DFT results

With DFT-r2SCAN, we obtain for TaV2Ru (#216) a DOS(EF) (with SOC) of 0.57 per eV per atom and a cohesive energy including spin-orbit coupling of 6.01 eV/atom.
With DFT-r2SCAN, we obtain for Ba2Au3Sb (#69) a σ_abs/V for a small spherical nanoparticle in water at λ = 400–700 nm of 22 μm²/μm³ and a σ_abs/V for a small spherical nanoparticle in water at λ = 700–1350 nm of 5.1 μm²/μm³.
Calculations on Ba2Zn4GaSn3 (P-4m2) with DFT-r2SCAN yield a mean imaginary part of the interband dielectric function from 800 to 2500 nm of 22.
Calculations on LaY2SnN (#123) with DFT-r2SCAN yield a Sn 5s electron count per atom (filled states) of 1.3, an occupied Sn 5s band center relative to the Fermi level of -7.76 eV, a Sn 5p electron count per atom (filled states) of 3.0, an occupied Sn 5p band center relative to the Fermi level of -2.49 eV, a N 2p electron count per atom (filled states) of 4.0 and an occupied N 2p band center relative to the Fermi level of -3.85 eV.
Calculations on C10H18N2O6Zn2 (#14) with r2SCAN+SOC yield a VB spin splitting of 0.00 meV, an α (VB spin splitting) of 0.00 eV Å, a spin splitting of the conduction band of 0.00 meV and a conduction-band spin-splitting coefficient α of 0.00 eV Å.
Calculations on Pd2Au5Zn5 (#12) with DFT-r2SCAN yield an interband ε2 at 3 eV of 9.3 and an interband ε2 at 5 eV of 5.4.
With DFT-r2SCAN, we obtain for Y2Ru3 (#64) an average partial charge on yttrium by Bader partitioning of 1.64 e and an average partial charge on ruthenium by Bader partitioning of -1.09 e.
With DFT-r2SCAN, we obtain for ScPtP (#189) a formation enthalpy of -1.3 eV/atom.
Calculations on Mg3SeS2 (#9) with DFT-r2SCAN yield an effective hole mass along the ab-plane normal of 0.80 m_0, a hole effective mass along a of 3.0 m_0 and a m*h,b of 6.2 m_0.
With r2SCAN+rVV10, we obtain for AcIF2 (P-3m1) a mh (∥ ab) of 1.3 m_0.
Calculations on CoPt5As (P4/mmm) with DFT-r2SCAN yield an absolute local spin moment on Co including SOC of 2.41 μB.
With r2SCAN+U, we obtain for Nb2MoO6 (#13) an electron effective mass m* of 2.10 m_0.
With r2SCAN+rVV10, we obtain for CuH2C10O4F12 (P-1) an energy separation to the next valence band of the same spin of 0.42 eV and an E_VBM − E_VBM(opposite spin) of 0.31 eV.
Calculations on HfTi4Bi (#12) with DFT-r2SCAN yield an absolute value of the nuclear quadrupole coupling constant of bismuth of 80.0 MHz and a highest-frequency Bi NQR line of 13.3 MHz.
Calculations on HoNiSn (Pnma) with DFT-r2SCAN yield a shortest Ni–Sn bond length of 2.57 angstrom and a shortest Ho–Ni bond length of 2.98 angstrom.
With r2SCAN+U, we obtain for SrZnCoF6 (P-31c) a Pugh's ratio B/G of 2.89, a longitudinal wave velocity of 5.11 km/s, a transverse wave speed cT of 2.48 km/s, a Debye sound velocity vD of 2.79 km/s, a Debye temperature of 343 K and a minimum lattice contribution to the thermal conductivity of 0.95 W m-1 K-1.
Calculations on Na2LaBiS4 (#10) with r2SCAN+rVV10 shifted to the HSE06 gap yield a refractive index in the long-wavelength limit of 2.55, an ε∞ of 6.48, a refractive index at 589 nm of 2.75, a Δn(λ → ∞) of 0.185, a birefringence value (Δn) at λ = 589 nm of 0.251 and a direct optical absorption onset E_onset at 1 μm⁻¹ of 2.97 eV.
Calculations on Ca5TiSn4(BO3)10 (P-1) with DFT-HSE06 yield a calculated E_gap with SO coupling of 4.99 eV.
Calculations on K3CaNp2O9 (#164) with DFT-HSE06 yield a magnitude of the largest Np magnetic moment within atomic spheres of 0.98 μB.
Calculations on LaZr2Pd9 (#123) with DFT-r2SCAN yield an orbital-resolved DOS at EF for La 5d (eV⁻¹ per La atom) of 0.13, an orbital-resolved DOS at EF for La 4f (eV⁻¹ per La atom) of 0.024, an orbital-resolved DOS at EF for Zr 4d (eV⁻¹ per Zr atom) of 0.20 and an orbital-resolved DOS at EF for Pd 4d (eV⁻¹ per Pd atom) of 0.021.
Calculations on CaRh2In (#123) with DFT-r2SCAN yield an interband ε2 at 0.5 eV of 28, an interband ε2 at 0.75 eV of 25, an interband ε2 at 1 eV of 20, an interband ε2 at 1.25 eV of 24, an interband ε2 at 1.5 eV of 23 and an interband ε2 at 2 eV of 15.
Calculations on LiCaBiCl6 (P-31c) with r2SCAN+rVV10 shifted to the HSE06 gap yield a direct optical absorption onset E_onset at 1 μm⁻¹ of 5.06 eV, a calculated absorption onset energy minus bandgap of 0.00 eV, a direct optical absorption onset E_onset at 10 μm⁻¹ of 5.14 eV, a direct absorption coefficient at 589 nm of 0.00 per μm and an ideal PCE at 0.5 μm absorber thickness (direct transitions only) of 0.0 %.
With DFT-r2SCAN, we obtain for Mn2Pd4AlSn (R-3m) an average partial charge on manganese by Bader partitioning of 0.88 e, an average partial charge on palladium by Bader partitioning of -0.98 e, an average partial charge on aluminum by Bader partitioning of 1.69 e and an average partial charge on tin by Bader partitioning of 0.45 e.
Calculations on Ba2FeInO5 (#36) with DFT-HSE06 yield a magnitude of the largest Fe magnetic moment within atomic spheres of 3.71 μB and a magnitude of the largest O magnetic moment within atomic spheres of 0.24 μB.